Computed values

| Formula | Space group | Case | Theory | Remark | Result |
|---|---|---|---|---|---|
| MnHfF$_6$ | No. 225 | substitutional Ta impurity at the Hf site, 1 in every 4 substituted | r2SCAN50 | - | cell spin magnetic moment 21 Bohr magnetons; largest local magnetic moment (spin contribution) 4.714 Bohr magnetons |
| ordered Ge$_{0.625}$Si$_{0.375}$ | No. 6 | substitutional Mn impurity at the Si site (site 2 of 3), 1 in every 24 substituted | hybrid DFT (HSE06) | doubtful | cell spin magnetic moment 3 Bohr magnetons |
| Bi2Si3O9 | P63/m | Ru substituting for Bi, 1 in 4 | vdW-DF-cx | - | cell spin magnetic moment 1 Bohr magnetons; largest local magnetic moment (spin contribution) 0.776 Bohr magnetons |
| anorpiment (As2S3) | P-1 | Br substituting for S (site 5 of 6), 1 in 24 | r2SCAN+D3(BJ) | - | cell spin magnetic moment 1 Bohr magnetons; largest local magnetic moment (spin contribution) 0.289 Bohr magnetons |
| YSc$_2$InN$_4$ | No. 65 | substitutional Cd impurity at the In site, 1 in every 6 substituted | TASK | - | cell spin magnetic moment 1 Bohr magnetons; largest local magnetic moment (spin contribution) 0.130 Bohr magnetons |
| Li$_2$NbO$_3$ | No. 12 | substitutional Cd impurity at the Li site (site 3 of 3), 1 in every 12 substituted | DFT (r2SCAN) | - | cell spin magnetic moment 1 Bohr magnetons; largest local magnetic moment (spin contribution) 0.121 Bohr magnetons |
| LaTaN$_2$O | No. 26 | substitutional C impurity at the N site (4-fold site), 1 in every 16 substituted | r2SCAN+D3(BJ)-ATM | - | cell spin magnetic moment 1 Bohr magnetons; largest local magnetic moment (spin contribution) 0.455 Bohr magnetons |
| Cd$_7$S$_2$Te$_5$ | No. 160 | substitutional Cu impurity at the Cd site (site 6 of 7), 1 in every 21 substituted | hybrid DFT (HSE06) | doubtful: a missing or small moment may come from starting with too little spin, or none | cell spin magnetic moment 0.000 Bohr magnetons; largest local magnetic moment (spin contribution) 0.000 Bohr magnetons |
| Cs$_3$FeBr$_5$ | No. 140 | substitutional Bi impurity at the Fe site, 1 in every 4 substituted | DFT (r2SCAN) | - | cell spin magnetic moment 13 Bohr magnetons; largest local magnetic moment (spin contribution) 3.530 Bohr magnetons |
| VOF2 | Pnn2 | Cl substituting for O, 1 in 8 | DFT (PBEsol) | - | cell spin magnetic moment 9 Bohr magnetons; largest local magnetic moment (spin contribution) 1.263 Bohr magnetons |
| KNbO$_3$ | No. 6 | substitutional Hf impurity at the K site, 1 in every 6 substituted | hybrid DFT (HSE06) | doubtful | cell spin magnetic moment 0.500 Bohr magnetons; largest local magnetic moment (spin contribution) 0.062 Bohr magnetons |
| Sn$_3$O$_4$ | No. 14 | substitutional Ga impurity at the Sn site (3-fold site), 1 in every 12 substituted | DFT (LDA) | - | cell spin magnetic moment 0.999 Bohr magnetons |
| InGa$_2$TeSe$_2$ | No. 156 | substitutional Bi impurity at the Te site (site 2 of 2), 1 in every 8 substituted | rVV10 | doubtful: the moment doesn't fit the electron count, so bands are partly filled on this k-mesh | cell spin magnetic moment 0.546 Bohr magnetons; largest local magnetic moment (spin contribution) 0.128 Bohr magnetons |
| MgLa$_2$GeO$_6$ | No. 148 | substitutional Ir impurity at the Mg site, 1 in every 4 substituted | DFT (PBEsol) | - | cell spin magnetic moment 1 Bohr magnetons; largest local magnetic moment (spin contribution) 0.534 Bohr magnetons |
| CuH$_6$N$_2$Br | No. 15 | substitutional Pb impurity at the Cu site, 1 in every 4 substituted | rVV10 | - | cell spin magnetic moment 1 Bohr magnetons; largest local magnetic moment (spin contribution) 0.182 Bohr magnetons |
| zircon-type ZrSiO$_4$ | - | substitutional Li impurity at the Zr site, 1 in every 6 substituted | MS2 | - | cell spin magnetic moment 3 Bohr magnetons; largest local magnetic moment (spin contribution) 0.319 Bohr magnetons |